* Sc2ZrTiCo4 [P4/mmm], +3.6% biaxial strain in the (100) plane, other dimensions held: GGA-PBEsol net spin moment 0.27 μB/atom
* MnNi2In3 [P4/mmm, no. 123], at a pressure of 6 GPa: optPBE-vdW net spin moment 0.00 μB/atom
* MnCo2Al [Fm-3m, no. 225]: r²SCAN net spin moment 1.05 μB/atom; vs lab value: saturation moment per atom = 1.01 μB (L2_1 Heusler)
* Nb2WVS8 [Pmm2, no. 25]: r2SCAN+D3(BJ)-ATM (remark: doubtful) net spin moment 0.20 μB/atom
* LiZrCoSi [P4/nmm]: r²SCAN net spin moment 0.23 μB/atom
* Mn3NbZn8 [P3m1, no. 156]: r²SCAN net spin moment 0.79 μB/atom
* Co3Ni [P-6m2, no. 187], at a pressure of 4 GPa: GGA-PBEsol net spin moment 1.35 μB/atom
* TiTa2VS8 [P2/m, no. 10]: HSE06+D3(BJ) net spin moment 0.16 μB/atom
* TaCo3 [Pmmn]: r²SCAN net spin moment 0.84 μB/atom
* MgNiSn2O6 [R3, no. 146], ferromagnetic (10-11) sheets with alternating magnetization: r²SCAN net spin moment 0.00 μB/atom
* Na2InFeO4 [P2/m, no. 10]: HSE net spin moment 0.00 μB/atom
* ordered TiCoPdGa0.5Al0.5 [P-4m2, no. 115]: AM05 net spin moment 0.09 μB/atom
* Co3Ni5 [Pmm2, no. 25]: GGA-PBEsol net spin moment 1.01 μB/atom
* Ni [Fm-3m], +1.5% uniaxial strain along [111], other dimensions held: GGA-PBEsol net spin moment 0.61 μB/atom; vs lab value: unstrained Ni (Fm-3m): saturation moment per atom = 0.6 μB (bulk)
* IrCo5Ag2 [Amm2, no. 38], under uniaxial strain of +1% in the [001] direction: HSE (remark: doubtful: the run may have ended in a false, metastable or unconverged electronic or spin state) net spin moment 1.43 μB/atom
* VCo6Ge6 [P6/mmm, no. 191]: r²SCAN net spin moment 0.64 μB/atom
* LuMn2Sn2 [I4/mmm], -4.5% biaxial strain in the (100) plane, other dimensions held: GGA-PBEsol (remark: not the ground state) net spin moment 0.21 μB/atom
* CoAg4Cu3 [P3m1]: GGA-PBEsol net spin moment 0.21 μB/atom
* Mn3NbCd8 [P3m1, no. 156], at a pressure of 10 GPa: SOGGA net spin moment 0.74 μB/atom
* FePt2Ga [P4/mmm, no. 123]: r²SCAN net spin moment 0.85 μB/atom
* Pb2Cr3As2O2 [I-4m2, no. 119], -3% (001) biaxial strain, out-of-plane dimension fixed: GGA-PBEsol net spin moment 0.37 μB/atom
* CaCu5-type LaNi5 [P6/mmm, no. 191]: GGA-PBEsol net spin moment 0.21 μB/atom
* ScTiMn4 [F-43m], spins up-up-down-down: GGA-PBEsol net spin moment 0.00 μB/atom
* CrPtPd6 [P4/mmm, no. 123]: HSE03 net spin moment 0.28 μB/atom
* V2MoS4Se2 [P-6m2], on the lattice of W2MoS4Se2: LDA net spin moment 0.15 μB/atom
* MoPt2S6 [C2/m, no. 12], at the lattice parameters of MoPt2Se6: rev-vdW-DF2 net spin moment 0.22 μB/atom
* RaCr2Bi2 [I4/mmm, no. 139]: r²SCAN net spin moment 0.00 μB/atom
* Fe6GaAl5 [Cmmm, no. 65], FM spin arrangement: BEEF-vdW net spin moment 0.36 μB/atom
* CsUZrTe5 [Pmma, no. 51]: PBEsol+SOC (remark: doubtful) net spin moment 0.17 μB/atom
* FeNiPt2 [P-1]: HSEsol net spin moment 1.29 μB/atom
* Hf2MnPt9 [P4/mmm, no. 123], ferromagnetic (100) sheets with alternating magnetization: GGA-PBEsol net spin moment 0.00 μB/atom
* SrOsF6 [R-3], on the lattice of BaOsF6: HISS net spin moment 0.25 μB/atom